formula; space group; case; method; remark; result
α-cristobalite SiO2(101) surface with 4.9 single silanol groups per nm²; -; "band of the Si-O stretch of O bonded to Hf and Si (mixed with the Hf-O stretch of O bonded to Hf and Si; one mode per cell) at the reacting site after the step O-HfCl3* + H2O2 → O-HfCl2(OOH)* + HCl (earlier: HfCl4 binds at O-H and loses Cl as HCl), 1.6 nm² cell"; GGA-PBEsol; "not checked against measurements; the product may have lower forms"; infrared intensity (per cell, field normal to the surface) 300 km/mol
In-Ga-Zn oxide (amorphous, 1:4:1 metal atomic ratio); -; O atom (bonded to 2 Ga and 1 Zn at 1.82 to 1.98 Å) (the higher in coupling of 2 such), defect-free, quenched sample 3; LAK on r²SCAN geometries; "such values missed their lab check; a learned potential made the glass"; quadrupole coupling C_Q of ¹⁷O 5.09 MHz
gas-phase dissociative ionization e⁻ + Se(NMe2) → Se + NMe2⁺ (rearranged) + 2 e⁻; -; -; r²SCAN-D4//ωB97X-D3(BJ); not checked against measurements; thermochemical threshold energy at 0 K 8.45 eV
amorphous Ga-Zn oxide (Ga:Zn = 1:2); -; "O atom (bonded to 2 Ga and 1 Zn; 2.76 Å from the defect) at an O vacancy (charge +2; the missing O was bonded to 1 Ga and 3 Zn; nearest metals Ga at 1.8 Å, Zn at 2.2 Å, Zn at 2.3 Å, Zn at 2.3 Å and Zn at 3.1 Å)"; HSE06 on r²SCAN geometries; "such values missed their lab check; a learned potential made the glass"; quadrupole coupling C_Q of ¹⁷O 5.17 MHz
hexagonal gallium(III) nitride; -; In_Ga–V_Ga, net spin 2 μB at charge -1 and 1 μB at charge -2, in a metastable form at charge -2; DD-r²SCAN + one-dimensional multiphonon theory with HSE06 coupling; "from an extrapolated curve; other routes probably dominate; such values missed their lab check badly, and real capture can be far faster"; "direct multiphonon capture cross-section at 300 K (electron capture at charge -1) 2.6e-22 cm²; direct multiphonon capture cross-section at 300 K (hole capture at charge -2) 6.8e-23 cm²"
Nb_Hf in the Mo(110)/m-HfO2(010)/Mo(110) stack; -; 2.4 Å from the electrode's outer plane at interface 1, at a site bonded to 1 Mo + 5 O, 9.4×10¹³ per cm²; r²SCAN; "one site in one model; includes another atom's leaving its site; only its sign was checked against measurements"; shift of the electron barrier (positive if the effective work function rises) 0.05 eV
monoclinic hafnium dioxide; #14; S_O–V_O, charge -1, spin 1/2, on the O site with 3 Hf at a mean 2.08 Å and the O site with 3 Hf at a mean 2.08 Å, about C1 symmetry, nucleus: Hf with 7 O at 2.05 to 2.24 Å, 3.49 Å from the atom with the most spin; r²SCAN on HSE06 geometries; "hardly checked against measurements for such a metal; this charge is never the stable one; the orbital term is left out, and may be large; the isotropic part lacks core polarization"; "isotropic ¹⁷⁷Hf hyperfine coupling a 10.9 MHz; axial ¹⁷⁷Hf hyperfine coupling b (A∥ = a + 2b) -0.34 MHz"
In-Ga-Zn oxide (amorphous, 2:1:1 metal atomic ratio); -; "O atom (of a hydroxyl; neighbours Ga at 1.89 Å (which has 4 O), Zn at 2.17 Å (5 O), In at 2.19 Å (5 O); H at 1.012 Å; 1.01 Å from the defect) at interstitial H (charge +1; as a hydroxyl; nearest metals Ga at 2.5 Å, In at 2.6 Å, In at 2.6 Å, Zn at 2.8 Å and In at 2.9 Å)"; r²SCAN with half a core hole; "such values missed their lab check; a learned potential made the glass"; "shift of the onset of the O K-edge absorption (relative to the same atom without the defect) 2.48 eV; shift of the centroid of the O K-edge absorption (relative to the same atom without the defect) 1.77 eV"
pristine (110) facet of Ta; -; ordered monolayer of the carboxylic acid C13H10O2 (R-COOH → RCOO* + ½ H2, R = biphenyl-4-yl), 5.21 molecules per nm², 2 per cell; optB88-vdW on rev-vdW-DF2 geometries; "not checked against measurements; a carboxylate has bent over, and binds through its carbon too"; reaction energy per molecule (from the uncoated surface and the gas, negative if favourable) -3.67 eV
ordered GeSe0.75S0.25; #2; point defect Pd_i, an ordered alloy; r²SCAN+rVV10; -; "Bader charge of the Pd atom (defect charge +2) -0.06 e; Bader charge of the Pd atom (defect charge 0) -0.13 e"
hydroxylated bixbyite In2O3(111), with 3.4 bridging OH per nm²; -; "surface O atom (bonded to In, and to Ta of the adsorbate; 0.3 Å above the adsorbate-free surface's top heavy atom) beside the adsorbed product of the step O-H* + Ta(NMe2)5 → O-Ta(NMe2)4* + HNMe2, coverage 0.56 per nm²"; r²SCAN on r²SCAN+rVV10 geometries; the product may have lower forms; "Bader charge of O (ground state) -1.15 e; Bader charge of O (with the core hole, counting its charge) -0.72 e"
sinoite (disilicon dinitride oxide); -; vanadium replacing Si, charge -2, spin 3/2, about C1 symmetry, nucleus: O with 1 Si at 1.57 Å and 1 V at 1.92 Å, 1.92 Å from the atom with the most spin; HSE; -; "principal ¹⁷O hyperfine value (smallest in size) 1.03 MHz; principal ¹⁷O hyperfine value (middle in size) 4.11 MHz; principal ¹⁷O hyperfine value (largest in size) 5.26 MHz; core-polarization part of the isotropic ¹⁷O hyperfine coupling 0.23 MHz"
amorphous-phase CaMgSi2O6; -; one triplet O2 molecule, at one cell's bottleneck, in a ring of 2 Ca, 1 Mg, 3 Si and 6 O atoms, centred 1.74 Å from the nearest atom of the undisturbed glass, closest contact O to O 2.30 Å; r²SCAN+rVV10; "a learned potential made the glass; bonds of the glass change; the search can miss sites where the gas takes an electron or reacts; a lower path may be missing"; "length of the hop over the barrier 3.1 Å; largest net move of an atom of the glass in the hop over the barrier 1.5 Å; barrier of that single hop from its shallower side (at coarser settings) 0.03 eV; barrier of that single hop from its deeper side (at coarser settings) 2.17 eV"
decomposition of HCOOH* to CHOH* + O* over Ru(10-15) in the presence of coadsorbed cyclopentadienyl (Cp) at 1.8 nm⁻²; -; 1.69 nm² cell; optB88-vdW//rev-vdW-DF2; the same calculation in rev-vdW-DF2 missed its lab check on clean surfaces' barriers; "activation barrier from the adsorbed reactant 0.78 eV; reverse activation barrier from the separately adsorbed products 1.65 eV"
aqueous cleavage of the Si-H bond of Si-H at a corner of a ten-atom cage cut from silicon and capped with H, as on a (111) face (a cluster model of silicon) by OH⁻ with N(CH3)4⁺; -; 3 further explicit waters, etchant at 1 mol/L, its parts already together, associative path; ωB97M-V/SMD//B3LYP-D4; this method missed its lab check; "electronic energy of the reactant complex relative to the separated reactants -35.4 kJ/mol; electronic energy of the first transition state relative to the separated reactants (Si-O forms) -15.0 kJ/mol; electronic energy of the first intermediate relative to the separated reactants (adduct) -47.0 kJ/mol; electronic energy of the second transition state relative to the separated reactants (Si-H breaks) 8.9 kJ/mol; electronic energy of the second intermediate relative to the separated reactants (with the bond broken and a new group on the center) -2.7 kJ/mol; electronic energy of the third transition state relative to the separated reactants (H transfer) 0.1 kJ/mol"
the gas-phase ligand exchange RhCl3 + Si(CH3)3(N(CH3)2) → Rh(N(CH3)2)Cl2 + SiCl(CH3)3; -; -; ωB97X-D3(BJ); a ground state's spin is unsure; "activation entropy at 298 K and 1 bar (from separated reactants, triplet path) -204.7 J/(mol K); zero-point contribution to the activation enthalpy (from separated reactants, triplet path) 8.2 kJ/mol"
bare Ir(111); -; band of the antisymmetric deformation of CH3 bonded to C (2 modes per cell) at the reacting site before the step Et* + H* → C2H6 (earlier: C2H6 dissociates at a bond to H), 1.0 nm² cell; rev-vdW-DF2; such values missed their lab check in r2SCAN+rVV10; harmonic wavenumber (intensity-weighted mean) 1394 cm-1
a single Ag adatom on Zn(0001); -; -; r²SCAN+rVV10; this method missed its lab check on metal adatoms; adsorption energy from the free atom (negative if bound) -1.738 eV
hydroxylated hexagonal La2O3(0001) at a coverage of 10.0 OH per nm²; -; "reaction O-Ta(NMe2)4* + H2O → O-Ta(NMe2)3(OH)* + HNMe2 (co-reactant's ligand exchange; following O-H* + Ta(NMe2)5 → O-Ta(NMe2)4* + HNMe2; the grafted Ta is bonded to one O of the surface), 1.20 nm² cell"; transition-state theory on RPBE//r²SCAN+rVV10; "r2SCAN+rVV10 missed its lab check on barriers; a higher saddle may lie on the way; the barrier may be largely the molecule's release from another site"; "log10 of the rate constant of crossing the barrier in s⁻¹ (from the adsorbed state, 300 °C) 5.6; log10 of the rate constant of crossing the barrier in s⁻¹ (from the adsorbed state, 400 °C) 6.7"
OH-terminated amorphous InGaZnO4 (6.9 OH nm⁻²); -; band of the antisymmetric deformation of CH3 bonded to Al (2 modes per cell) at the reacting site after the step O-H* + O-AlMe2* → (O)2AlMe* + CH4 (earlier: AlMe3 monomer binds at O-H and loses Me as CH4), 1.2 nm² cell; rev-vdW-DF2; "not checked against measurements; one small patch, and a learned potential made the glass; the product may have lower forms"; infrared intensity (per cell, field normal to the surface) 2.6 km/mol
Ga2O3 with an amorphous structure; -; "Ga atom (bonded to 5 O; 2.70 Å from the defect) at interstitial H (charge +1; as a hydroxyl; nearest metals Ga at 2.4 Å, Ga at 2.4 Å, Ga at 2.5 Å, Ga at 2.5 Å and Ga at 2.6 Å)"; LAK on r²SCAN geometries; "such values missed their lab check; a learned potential made the glass"; quadrupole coupling C_Q of ⁷¹Ga -7.0 MHz
bimolecular gas-phase exchange GeCl4 + BBr3 → GeBrCl3 + BBr2Cl; -; -; CCSD(T)//ωB97X-D3(BJ); not checked against measurements; reaction enthalpy at 298 K -15.2 kJ/mol
gas-phase reaction MoCl5 + PH3 → Mo(PH2)Cl4 + HCl; -; -; ωB97X-D3(BJ); -; "Mo-P distance (new bond in the first product) 2.35 Å; Mo-P Mayer bond order (new bond in the first product) 1.25; Hirshfeld charge on the Mo in the first product 0.56 e; H-Cl distance (new bond in the second product) 1.28 Å; H-Cl Mayer bond order (new bond in the second product) 0.99"
O vacancy plus Cl close to the interface between amorphous SiO2 and β-phase Ga2O3(-201); -; 1.0 Å into the β-Ga2O3 from interface 1; HISS; "one site in one model; not checked against measurements"; "passivation reaction energy (negative if exothermic) exchanging atoms with Cl2 molecules (Fermi level at mid-gap of β-Ga2O3) -1.17 eV; passivation reaction energy (negative if exothermic) from HCl, releasing 1/2 H2 (Fermi level at mid-gap of β-Ga2O3) -0.15 eV"
SiBr2N(CH3)2* → N(CH3)2* + SiBr2* on HfSi(210) (Si-term., b < c < a); -; -; harmonic transition-state theory on RPBE//rev-vdW-DF2; the barrier may be far too high, as the path may not begin at the reactant's lowest pose; log10 of the backward rate constant in s⁻¹ (300 °C, per site at unit coverages) -1.1
titanium disilicide (TiSi2); #63; point defect Cd_Si, the lowest of the inequivalent sites, rich limits set by the pure elements or spontaneous vacancies, ignoring other compounds; r²SCAN; not checked against measurements; "solution energy (Ti-rich, Cd from bulk Cd) 0.53 eV; solution energy (Si-rich, Cd from bulk Cd) 1.24 eV"
the gas-phase abstraction SiCl(CH3)3 + NH2 → SiCl(CH2)(CH3)2 + NH3; -; -; PBE0-D3(BJ)//ωB97X-D3(BJ); -; reaction enthalpy at 298 K -21.4 kJ/mol
pristine molybdenum (110) substrate; -; "surface Mo atom (bonded to 10 Mo, and to N of the adsorbate; 0.2 Å above the adsorbate-free surface's top heavy atom; one of 3 alike) beside intact adsorbed W(NtBu)2(NMe2)2, coverage 0.65 per nm²"; r²SCAN on r²SCAN+rVV10 geometries; "partly dissociated, with a bond stretched by over 18%; at best metastable, as a reacted form is lower"; "Bader charge of Mo (ground state) 0.35 e; Bader charge of Mo (with the core hole, counting its charge) -0.11 e; range of the initial-state Mo 3d5/2 shifts over the like atoms (highest less lowest) 0.22 eV"
individual Pd adatom on the TiN(111) slab whose next-layer N sites are saturated with adsorbed NH; -; -; transition-state theory on r²SCAN+rVV10; "this method missed its lab check on barriers; an idealized termination"; rate per path of hopping in the easiest direction (25 °C) 2.9e+10 s⁻¹
TiAl3; I4/mmm; V on Ti's site; r²SCAN; -; "Bader charge of V 0.20 e; magnetic moment of V 0 μB; relaxation volume -5.0 Å³; shortest V-Al distance 2.67 Å"
a free-standing (01-12) film of 8 cation layers cut from α (corundum, R-3c) Al2O3; -; indexed on a 4.8 × 4.8 × 13.0 Å cell, 2×2 cell, bare, doped with 1 La for Al per 97 Å² cell, dopants in the second cation layer; r²SCAN on r²SCAN+rVV10 geometries; not checked against measurements; "solution energy (taking up hexagonal La2O3 and giving off corundum) 3.289 eV per La; change on doping in the vacuum-level step (face near the dopants minus far face) 0.17 eV"
bare monoclinic ZrO2(-111); -; C atom (bonded to H, C and 2 Co) of intact adsorbed dicobalt hexacarbonyl tert-butylacetylene, coverage 0.75 per nm²; r²SCAN+rVV10; at best metastable, as a reacted form is lower; "bond length C-H 1.08 Å; bond length C-C 1.34 Å; shortest bond length C-Co 1.91 Å; longest bond length C-Co 2.02 Å; height above the adsorbate-free surface's top heavy atom 4.4 Å"